First-principles data

CeAl, (110) slab, approx. thickness 9 Å, Y instead of the outermost Ce by rVV10 -> electron work function 3.27 eV
CoTiO3 (R-3), (0001) surface, 9.2 Å film by DFT (r2SCAN) (remark: doubtful: it includes the strain energy of another functional's geometry) -> specific surface energy 1.24 J m-2
cubic FePd₇ (Fm-3m, cubic) by N12 -> DOS within ~0.4 eV of EF 1.347 states/eV per atom, degree of spin polarisation around EF -34.90 %, largest single-site spin moment (m_max) 3.189 Bohr magnetons
V3B2 (P4/mbm), Ag substituting for V (6-fold site), 1 in 18 by DFT (PBEsol) -> DOS within ~0.4 eV of EF 0.453 states/eV per atom
monoclinic ordered HgSe₀.₅S₀.₅ (P2₁/m, monoclinic) by rev-vdW-DF2 -> formation energy per atom -0.14 eV per atom
orthorhombic Nb₃Mo (Fmmm, orthorhombic) by SG4 -> average volume per atom 16.8 Å³ per atom
TiMoGe4 (F222), (110) surface, 8.5 Å film by PET-MAD-S 1.6 (machine-learned potential) -> specific surface energy 1.74 J m-2
tetragonal SrCaCo₄N₄ (I422, tetragonal) by HSEsol (remark: doubtful: the cell and its end members may not have kept one structure) -> enthalpy of mixing ΔH_mix from the I4/mcm end members SrCo₂N₂ and CaCo₂N₂ 5.929 meV per atom